Task: estimate the GGA-PBEsol result for Al5InP2As4 [Pmm2, no. 25].
Answer: calculated smallest direct gap 1.274 eV

Q: What does GW (G₀W₀@PBE) give for Al2GaPAs2 [I-4m2, no. 119] (+1% biaxial strain parallel to (001))?
A: The calculated smallest direct gap is 1.949 eV.